* surface reaction MoO$_2$(NH)Cl$_2$(ads) → MoO$_2$Cl$_2$(ads) + NH(ads) on Mo/N-terminated β-Mo$_2$N(001): harmonic transition-state theory on rev-vdW-DF2 (remark: this method missed its lab check on barriers) log10 k$_f$(200 °C) in s⁻¹ -1.0, log10 k$_f$(300 °C) in s⁻¹ 1.4, log10 k$_f$(400 °C) in s⁻¹ 3.1, 300 °C reverse rate constant per site at unit coverages, log10(k/s⁻¹) -10.7
* gas-phase reaction La(iPr)3 → LaH(iPr)2 + propene: CCSD(T)//PBE0-D3(BJ) (remark: not checked against measurements; the saddle lies below the separated products) enthalpy of activation at 298 K (one step) 60.9 kJ/mol